diamond cubic Si (space group Fd-3m), (111) surface, 9.5 Å film, hydrogen-capped by DFT-PBE => slab thickness between the outermost non-H nuclei 7.039 angstrom, minimum pair distance r_min (H atoms omitted) 2.359 angstrom
wurtzite Si0.5Ge0.5, (10-10) slab, hydrogen-terminated film, 3.4 Å thick by DFT-PBE => slab thickness between the outermost non-H nuclei 1.070 angstrom, minimum pair distance r_min (H atoms omitted) 2.395 angstrom
SnGe (space group P-6m2), (0001) surface, 21.1 Å film, hydrogen-capped by DFT (LDA) => slab thickness between the outermost non-H nuclei 18.19 angstrom, minimum pair distance r_min (H atoms omitted) 2.452 angstrom
SnSi2Ge3 (space group P3m1, #156), (11-20) slab, hydrogen-terminated film, 6.1 Å thick by DFT-PBE => slab thickness between the outermost non-H nuclei 4.370 angstrom, minimum pair distance r_min (H atoms omitted) 2.414 angstrom
SnGeSi4 (space group Imm2, #44), (010) slab, hydrogen-terminated film, 4.0 Å thick by DFT-PBEsol => slab thickness between the outermost non-H nuclei 2.101 angstrom, minimum pair distance r_min (H atoms omitted) 2.336 angstrom
GeSi2 (space group C2/c, #15), (001) slab, hydrogen-terminated film, 6.5 Å thick by DFT-PBE => slab thickness between the outermost non-H nuclei 3.980 angstrom, minimum pair distance r_min (H atoms omitted) 2.353 angstrom
Si2GeSn (space group R3m), (11-20) surface, 4.1 Å film, hydrogen-capped by DFT-PBEsol => slab thickness between the outermost non-H nuclei 2.106 angstrom, minimum pair distance r_min (H atoms omitted) 2.339 angstrom
ordered Sn0.25Ge0.75 (space group Pmn2_1, #31), (100) slab, hydrogen-terminated film, 6.3 Å thick by DFT-PBE => slab thickness between the outermost non-H nuclei 4.201 angstrom, minimum pair distance r_min (H atoms omitted) 2.468 angstrom
Si3GeSn2 (space group Imm2, #44), (100) slab, hydrogen-terminated film, 6.2 Å thick by DFT-PBEsol => slab thickness between the outermost non-H nuclei 4.232 angstrom, minimum pair distance r_min (H atoms omitted) 2.337 angstrom
GeSi5 (space group P3m1, #156), (11-20) slab, hydrogen-terminated film, 3.9 Å thick by DFT-PBE => slab thickness between the outermost non-H nuclei 1.952 angstrom, minimum pair distance r_min (H atoms omitted) 2.350 angstrom
SnSi3 (space group P2/m), (100) surface, 5.7 Å film, hydrogen-capped by DFT-r2SCAN => slab thickness between the outermost non-H nuclei 4.883 angstrom, minimum pair distance r_min (H atoms omitted) 2.302 angstrom
ordered Si0.5Sn0.5 (space group Pmma, #51), (001) slab, hydrogen-terminated film, 6.1 Å thick by DFT-r2SCAN => slab thickness between the outermost non-H nuclei 4.222 angstrom, minimum pair distance r_min (H atoms omitted) 2.444 angstrom
GeSi3 (space group C2/m), (001) surface, 6.7 Å film, hydrogen-capped by DFT-PBE => slab thickness between the outermost non-H nuclei 5.356 angstrom, minimum pair distance r_min (H atoms omitted) 2.371 angstrom
SnGeSi (space group Cm, #8), (010) slab, hydrogen-terminated film, 4.2 Å thick by DFT-PBE => slab thickness between the outermost non-H nuclei 2.522 angstrom, minimum pair distance r_min (H atoms omitted) 2.405 angstrom
Ge2Sn (space group P-3m1, #164), (11-20) slab, hydrogen-terminated film, 4.2 Å thick by DFT-PBEsol => slab thickness between the outermost non-H nuclei 2.200 angstrom, minimum pair distance r_min (H atoms omitted) 2.435 angstrom
zinc-blende tin carbide, (110) slab, hydrogen-terminated film, 10.8 Å thick by DFT-r2SCAN => slab thickness between the outermost non-H nuclei 8.918 angstrom, minimum pair distance r_min (H atoms omitted) 2.164 angstrom
SnSiGe2 (space group R3m), (11-20) surface, 4.2 Å film, hydrogen-capped by DFT-PBE => slab thickness between the outermost non-H nuclei 2.171 angstrom, minimum pair distance r_min (H atoms omitted) 2.410 angstrom
carbon (space group R-3, #148), (10-11) slab, hydrogen-terminated film, 3.9 Å thick by DFT-r2SCAN => slab thickness between the outermost non-H nuclei 3.088 angstrom, minimum pair distance r_min (H atoms omitted) 1.454 angstrom
ordered Ge0.8Si0.2 (space group C2/m, #12), (100) slab, hydrogen-terminated film, 17.1 Å thick by DFT (LDA) => slab thickness between the outermost non-H nuclei 15.86 angstrom, minimum pair distance r_min (H atoms omitted) 2.370 angstrom
hexagonal-diamond Ge (space group P63/mmc), (11-20) surface, 6.0 Å film, hydrogen-capped by DFT-PBEsol => slab thickness between the outermost non-H nuclei 3.922 angstrom, minimum pair distance r_min (H atoms omitted) 2.438 angstrom
2H-silicon carbide (space group P6_3mc, #186), (11-20) slab, hydrogen-terminated film, 9.2 Å thick by DFT-r2SCAN => slab thickness between the outermost non-H nuclei 7.651 angstrom, minimum pair distance r_min (H atoms omitted) 1.865 angstrom
ordered Ge0.125Si0.875 (space group Cmm2, #35), (010) slab, hydrogen-terminated film, 9.5 Å thick by DFT-PBE => slab thickness between the outermost non-H nuclei 8.133 angstrom, minimum pair distance r_min (H atoms omitted) 2.357 angstrom
ordered Sn0.5Ge0.25Si0.25 (space group P3m1, #156), (11-20) slab, hydrogen-terminated film, 8.4 Å thick by DFT-r2SCAN => slab thickness between the outermost non-H nuclei 6.811 angstrom, minimum pair distance r_min (H atoms omitted) 2.419 angstrom
Sn (space group Ia-3), (110) surface, 5.6 Å film, hydrogen-capped by DFT-PBEsol => slab thickness between the outermost non-H nuclei 5.439 angstrom, minimum pair distance r_min (H atoms omitted) 2.774 angstrom